DFT results

r2SCAN gives zirconium nitride (Zr3N4) [R-3m] (-1.6% isotropic strain within the (0001) plane) an energy relative to the unstrained structure of 9.890 meV/atom and a ⟨σ∥⟩ (tension positive) of -7.941 GPa.

vdW-DF3-opt2 gives AlBNP [P3m1] (-0.75% biaxial strain in the (0001) plane) an energy relative to the unstrained structure of 1.823 meV/atom and a ⟨σ∥⟩ (tension positive) of -3.343 GPa.

PBEsol gives AuLaSO2 [P2_1] (-3.6% isotropic strain within the (001) plane) an energy relative to the unstrained structure of 14.83 meV/atom and a ⟨σ∥⟩ (tension positive) of -3.444 GPa.

PET-OMAD-S+D3(BJ) (machine-learned potential) gives ordered W0.75Mo0.25S0.75Se1.25 [P3m1] (+2% biaxial strain in (0001), no Poisson relaxation) an energy relative to the unstrained structure of 12.48 meV/atom and a ⟨σ∥⟩ (tension positive) of 5.336 GPa.

PET-OMat-S (machine-learned potential) predicts that GeSi2 [P3m1] (+2.4% uniaxial strain along [0001]) has an energy relative to the unstrained structure of 6.018 meV/atom and an axial stress under uniaxial loading (tensile positive) of 3.700 GPa.

PET-OMat-S+D3(BJ) (machine-learned potential) predicts that post-perovskite MgSiO3 (+2% axial strain along [010] at fixed cross-section) has an energy relative to the unstrained structure of 4.187 meV/atom and an axial stress under uniaxial loading (tensile positive) of 8.034 GPa.

BEEF-vdW gives SiC [P3m1] (+3% isotropic strain within the (11-20) plane) an energy relative to the unstrained structure of 30.14 meV/atom and a ⟨σ∥⟩ (tension positive) of 14.74 GPa.

GFN1-xTB (tight binding) predicts that Ga3AlAs3Sb [R3m] (+2.4% shear strain between [0001] and [1-100]) has an energy relative to the unstrained structure of -0.332 meV/atom and a tangential stress of 0.250 GPa.

rev-vdW-DF2 gives alpha-MoTe2 (-2% isotropic strain within the (0001) plane) an energy relative to the unstrained structure of 10.71 meV/atom and a ⟨σ∥⟩ (tension positive) of -3.230 GPa.

MS1 predicts that cesium zirconium chloride (Cs2ZrCl6) [P-3m1] (+0.5% uniaxial strain parallel to [1-100]) has an energy relative to the unstrained structure of 0.009 meV/atom and an axial stress under uniaxial loading (tensile positive) of 0.101 GPa.

PBEsol predicts that magnesium copper hafnium telluride (MgCu2HfTe4) [I-42m] (-1% isotropic strain within the (001) plane) has an energy relative to the unstrained structure of 0.902 meV/atom and a ⟨σ∥⟩ (tension positive) of -0.500 GPa.

PET-MAD-S 1.6+D3(BJ) (machine-learned potential) predicts that HfSnS2Se2 [P-3m1] (-1.5% biaxial strain in the (0001) plane, other dimensions held) has an energy relative to the unstrained structure of 5.404 meV/atom and a ⟨σ∥⟩ (tension positive) of -2.487 GPa.